orthorhombic SrZrF6 (strontium hexafluorozirconate) [Cmme], native fluorine interstitial / HSE06 hybrid DFT / transition level above valence band (+1/0) 0.32 eV / transition level below conduction band (+1/0) 8.40 eV / transition level above valence band (0/-1) 2.88 eV / transition level below conduction band (0/-1) 5.84 eV
scheelite-type yttrium orthovanadate, vanadium vacancy / HSE06 hybrid DFT (remark: further charges may be stable) / transition level above valence band (+2/+1) 1.30 eV / transition level below conduction band (+2/+1) 3.10 eV / transition level above valence band (+1/-1) 2.53 eV / transition level below conduction band (+1/-1) 1.87 eV / transition level above valence band (-1/-2) 2.67 eV / transition level below conduction band (-1/-2) 1.73 eV
orthorhombic Pd3CaBa2O6 [Fmmm], lanthanum atom occupying a barium lattice site, Wyck. 8f, x/a = 0.25, y/b = 0.25, z/c = 0.25 / HSE06 hybrid DFT (remark: further charges may be stable) / transition level above valence band (+1/0) 1.92 eV / transition level below conduction band (+1/0) 1.14 eV
fcc palladium hydride, (331) facet, Pd-terminated, with H beneath / r2SCAN meta-GGA / work function 5.14 eV
rhombohedral ordered ZnSe0.8S0.2 [R3m], hydrogen interstitial defect / r2SCAN with HSE06 band edges / transition level above valence band (+1/-1) 1.55 eV / transition level below conduction band (+1/-1) 0.91 eV
cubic CaIn2O4 (calcium indate) [Fd-3m], (311) facet, terminated by half a layer of In, with 3 O beneath, from the bulk band edges / r2SCAN meta-GGA / electron affinity 3.20 eV
orthorhombic ordered Cd0.6Zn0.4Te0.2Se0.8 [Imm2], (010) facet, CdTe-terminated, with CdSe beneath, from the bulk band edges / HSE06 hybrid DFT / electron affinity 4.20 eV
m-zirconium oxide, native oxygen interstitial adjacent to a germanium atom occupying a zirconium lattice site / HSE06 hybrid DFT / metastable transition level above valence band (0/-1) 3.25 eV / metastable transition level below conduction band (0/-1) 1.96 eV / metastable transition level above valence band (-1/-2) 1.80 eV / metastable transition level below conduction band (-1/-2) 3.41 eV / metastable transition level above valence band (-2/-3) 4.44 eV / metastable transition level below conduction band (-2/-3) 0.77 eV